DFT results

DFT (r2SCAN) gives the (0001) surface of MoIr3 (P63/mmc) (remark: on (0001), with the saddle 0.10 eV below the gas) an activation barrier E_a for dissociative adsorption of H2O(g) calculated with the r2SCAN functional of 0.00 eV. DFT (r2SCAN) predicts that a (01-18)-oriented Zr3TaC2N2 surface (#166) (remark: on (01−18), with the saddle 0.49 eV below the gas) has an activation barrier E_a for dissociative adsorption of H2O(g) calculated with the r2SCAN functional of 0.00 eV. DFT (r2SCAN) predicts that the (100) face of bismuth copper oxytelluride (BiCuOTe) (#129) (remark: on (100), with the saddle 0.15 eV below the gas) has an activation barrier E_a for dissociative adsorption of H2O(g) calculated with the r2SCAN functional of 0.00 eV. DFT (r2SCAN) gives a (131)-oriented LuIn2 surface (#65) (remark: on (131), with the saddle 0.43 eV below the gas) an activation barrier E_a for dissociative adsorption of H2O(g) calculated with the r2SCAN functional of 0.00 eV. DFT (r2SCAN) predicts that a (001)-oriented Nb3Ni3Ga2 surface (#63) (remark: on (001), with the saddle 0.13 eV below the gas) has an activation barrier E_a for dissociative adsorption of H2O(g) calculated with the r2SCAN functional of 0.00 eV. DFT (r2SCAN) gives the (31-1) surface of Ta2Nb2C3 (C2/m) (remark: on (31−1), with the saddle 0.16 eV below the gas) an activation barrier E_a for dissociative adsorption of H2O(g) calculated with the r2SCAN functional of 0.00 eV. DFT (r2SCAN) gives a (0001)-oriented Ni2HfSi surface (#194) (remark: on the Hf side of (0001), with the saddle 0.94 eV below the gas) an activation barrier E_a for dissociative adsorption of H2O(g) calculated with the r2SCAN functional of 0.00 eV. DFT (r2SCAN) predicts that a (001)-oriented alpha-dicobalt silicide surface (remark: on (001), next to Co) has an activation barrier E_a for dissociative adsorption of H2O(g) calculated with the r2SCAN functional of 0.26 eV, a r2SCAN activation energy for dissociation of adsorbed H2O of 0.85 eV, an E_TS(H2O dissociation, r²SCAN) of 0.261 eV and a r2SCAN dissociative adsorption energy of H2O (adjacent fragments) of -0.68 eV.